{"compound": "Cr2Ti2O7", "space_group": "P-1, No. 2", "method": "r2SCAN+U", "bulk elastic modulus [GPa]": 205}
{"compound": "KHTe2O6F2", "space_group": "P1, No. 1", "method": "r2SCAN+rVV10", "ρ [g/cm³]": 4.37, "energy above the convex hull of competing phases [meV per atom]": 7, "cohesive energy [eV atom⁻¹]": 3.76}
{"compound": "Ni9Rh2O13", "space_group": "C2/m, No. 12", "method": "r2SCAN", "calculated band gap [eV]": 0.0}
{"compound": "Mn2RhAu", "space_group": "P4/nmm, No. 129", "method": "r2SCAN", "mean atomic volume [Å^3/atom]": 15}
{"compound": "Pt2SbTe", "space_group": "P-6m2, No. 187", "method": "r2SCAN", "formation energy from the elements [eV atom⁻¹]": -0.3}
{"compound": "GeSi7C8", "space_group": "P63mc", "method": "r2SCAN", "formation energy from the elements [eV atom⁻¹]": -0.2}
{"compound": "(10-11)-oriented InGa3(BO3)4 surface", "space_group": "R32, No. 155", "method": "band alignment in G0W0 (on r2SCAN's bands)", "quasiparticle ionisation energy (IE) from G_0W_0 [eV]": 9.81, "EA (G0W0, most stable surface) [eV]": 4.44}
{"compound": "Sc3Hf3Pd2Al4", "space_group": "F-43m", "method": "r2SCAN", "max. atomic moment [Bohr magnetons]": 0.33, "saturation magnetization [T]": 0.20, "absolute spin polarisation at the Fermi level [%]": 50, "FM stabilisation energy against the most favourable competing order [meV per magnetic atom]": 14}